First-principles data

GaAu2Mg (P6_3/mmc), r2SCAN-optimized geometry / HSE06 + Boltzmann transport with a constant relaxation time (remark: the same calculation in r2SCAN missed its lab check on Hall coefficients for a constant mean free path; so anisotropic that a polycrystal's value can lie far from the mean) / weak-field ordinary Hall coefficient at 295 K with the magnetic field along the a axis: 2.89 ×10⁻¹⁰ m³/C / ordinary Hall resistivity per unit field ρH/B at 295 K for weak B along c (negative for electron-like conduction): 0.132 ×10⁻¹⁰ m³/C / directionally averaged low-field Hall coefficient R0 at T = 295 K: 1.97 ×10⁻¹⁰ m³/C
Heusler ScPd2Sn (Fm-3m) / PBEsol + Boltzmann transport with electron-phonon scattering (remark: the same calculation in r2SCAN missed its lab check on Hall coefficients for a constant mean free path) / ordinary low-field Hall coefficient RH at 295 K (negative for electrons): 11.1 ×10⁻¹⁰ m³/C / μ_Hall (T = 295 K, e-ph scattering only): 21 cm2/V·s
Sn2Hg2Sr (C2/m), crystal structure from r²SCAN, cell edges b, c, a in order of increasing length / r2SCAN + Boltzmann transport with a constant mean free path (remark: this method missed its lab check; a component's sign depends on the scattering that is assumed; the bands' parts of the mean Hall coefficient nearly cancel, so unequal scattering could change even its sign) / directionally averaged low-field Hall coefficient R0 at T = 295 K: -2.67 ×10⁻¹⁰ m³/C
Pb3Ba (R-3m), r2SCAN-optimized geometry / LAK + Boltzmann transport with a constant mean free path (remark: the same calculation in r2SCAN missed its lab check; so anisotropic that a polycrystal's value can lie far from the mean) / weak-field ordinary Hall coefficient at 295 K with the magnetic field along the a axis: 3.98 ×10⁻¹⁰ m³/C / ordinary Hall resistivity per unit field ρH/B at 295 K for weak B along c (negative for electron-like conduction): 6.70 ×10⁻¹⁰ m³/C / directionally averaged low-field Hall coefficient R0 at T = 295 K: 4.89 ×10⁻¹⁰ m³/C
CrB-type CaSi, after r2SCAN structural relaxation, unit cell with c < a < b / r2SCAN + Boltzmann transport with a constant mean free path (remark: this method missed its lab check; the mean Hall coefficient's sign depends on the scattering that is assumed; the bands' parts of the mean Hall coefficient nearly cancel, so unequal scattering could change even its sign; so anisotropic that a polycrystal's value can lie far from the mean) / weak-field ordinary Hall coefficient at 295 K with the magnetic field along the a axis: -14.0 ×10⁻¹⁰ m³/C / normal Hall coefficient at 295 K (low field along b, negative for n-type conduction): 6.89 ×10⁻¹⁰ m³/C / ordinary Hall resistivity per unit field ρH/B at 295 K for weak B along c (negative for electron-like conduction): -0.987 ×10⁻¹⁰ m³/C / directionally averaged low-field Hall coefficient R0 at T = 295 K: -2.68 ×10⁻¹⁰ m³/C
LaPd2Ga2 (P4/nmm), r2SCAN structure / LAK + Boltzmann transport with a constant mean free path (remark: the same calculation in r2SCAN missed its lab check; a lower, magnetic state may exist; the mean Hall coefficient's sign depends on the scattering that is assumed; so anisotropic that a polycrystal's value can lie far from the mean) / weak-field ordinary Hall coefficient at 295 K with the magnetic field along the a axis: -0.700 ×10⁻¹⁰ m³/C / ordinary Hall resistivity per unit field ρH/B at 295 K for weak B along c (negative for electron-like conduction): 0.639 ×10⁻¹⁰ m³/C / directionally averaged low-field Hall coefficient R0 at T = 295 K: -0.254 ×10⁻¹⁰ m³/C
α-Ta2C (P-3m1), r2SCAN-optimized geometry / HSE06 + Boltzmann transport with a constant mean free path (remark: the same calculation in r2SCAN missed its lab check) / weak-field ordinary Hall coefficient at 295 K with the magnetic field along the a axis: -13.7 ×10⁻¹⁰ m³/C / ordinary Hall resistivity per unit field ρH/B at 295 K for weak B along c (negative for electron-like conduction): -11.0 ×10⁻¹⁰ m³/C / directionally averaged low-field Hall coefficient R0 at T = 295 K: -12.8 ×10⁻¹⁰ m³/C
Al4Pt4Ba3 (Cmcm), at the r2SCAN equilibrium geometry, lattice constants ordered b < a < c / LAK + Boltzmann transport with a constant relaxation time (remark: the same calculation in r2SCAN missed its lab check on Hall coefficients for a constant mean free path) / weak-field ordinary Hall coefficient at 295 K with the magnetic field along the a axis: -8.02 ×10⁻¹⁰ m³/C / normal Hall coefficient at 295 K (low field along b, negative for n-type conduction): -9.41 ×10⁻¹⁰ m³/C / ordinary Hall resistivity per unit field ρH/B at 295 K for weak B along c (negative for electron-like conduction): 1.29 ×10⁻¹⁰ m³/C / directionally averaged low-field Hall coefficient R0 at T = 295 K: -5.38 ×10⁻¹⁰ m³/C
HfRh (Pm-3m), r2SCAN structure / HSE06 + Boltzmann transport with a constant mean free path (remark: the same calculation in r2SCAN missed its lab check; the lattice has imaginary phonons at 295 K in one or more functionals) / ordinary low-field Hall coefficient RH at 295 K (negative for electrons): -0.772 ×10⁻¹⁰ m³/C
AuLi2Sb (F-43m), r2SCAN-optimized geometry / PBEsol + Boltzmann transport with a constant mean free path (remark: the same calculation in r2SCAN missed its lab check; the lattice has imaginary phonons at 295 K in one or more functionals) / ordinary low-field Hall coefficient RH at 295 K (negative for electrons): -16.8 ×10⁻¹⁰ m³/C
ScIr3B4 (P63/m), r2SCAN structure / PBEsol + Boltzmann transport with a constant mean free path (remark: the same calculation in r2SCAN missed its lab check) / weak-field ordinary Hall coefficient at 295 K with the magnetic field along the a axis: 26.8 ×10⁻¹⁰ m³/C / ordinary Hall resistivity per unit field ρH/B at 295 K for weak B along c (negative for electron-like conduction): 15.2 ×10⁻¹⁰ m³/C / directionally averaged low-field Hall coefficient R0 at T = 295 K: 22.9 ×10⁻¹⁰ m³/C
Ga4Cr (Im-3m) / r2SCAN + Boltzmann transport with electron-phonon scattering (remark: this method missed its lab check on Hall coefficients for a constant mean free path) / ordinary low-field Hall coefficient RH at 295 K (negative for electrons): 35.5 ×10⁻¹⁰ m³/C / μ_Hall (T = 295 K, e-ph scattering only): 160 cm2/V·s